Sc₂Pd₃Ga [P-3m1] | DFT-r2SCAN | current spin polarization P (majority minus minority): 0.00 % | ω_p,min over all directions: 4.12 eV | ħω_p (largest principal component): 4.55 eV | bulk resistivity times mean free path, ρ_0λ: 13.2 10⁻¹⁶ Ω m² | minimum ρλ over the transport axes: 11.9 10⁻¹⁶ Ω m² | resistivity times electron mean free path along the axis where the product is largest: 13.9 10⁻¹⁶ Ω m²
Mg₂CoAl₈ [P4/mmm] | DFT-r2SCAN | current spin polarization P (majority minus minority): 0.00 % | ω_p,min over all directions: 4.89 eV | ħω_p (largest principal component): 6.29 eV | bulk resistivity times mean free path, ρ_0λ: 12.7 10⁻¹⁶ Ω m² | minimum ρλ over the transport axes: 11.1 10⁻¹⁶ Ω m² | resistivity times electron mean free path along the axis where the product is largest: 17.9 10⁻¹⁶ Ω m²
PdAg2S [Cmcm] | DFT-r2SCAN | current spin polarization P (majority minus minority): 0.00 % | ω_p,min over all directions: 1.20 eV | ħω_p (largest principal component): 3.10 eV | bulk resistivity times mean free path, ρ_0λ: 61.0 10⁻¹⁶ Ω m² | minimum ρλ over the transport axes: 30.8 10⁻¹⁶ Ω m² | resistivity times electron mean free path along the axis where the product is largest: 164.1 10⁻¹⁶ Ω m²
Sc₅Ir₄Si₁₀ [P4/mbm] | DFT-r2SCAN | current spin polarization P (majority minus minority): 0.00 % | ω_p,min over all directions: 1.93 eV | ħω_p (largest principal component): 4.08 eV | bulk resistivity times mean free path, ρ_0λ: 24.2 10⁻¹⁶ Ω m² | minimum ρλ over the transport axes: 12.6 10⁻¹⁶ Ω m² | resistivity times electron mean free path along the axis where the product is largest: 45.2 10⁻¹⁶ Ω m²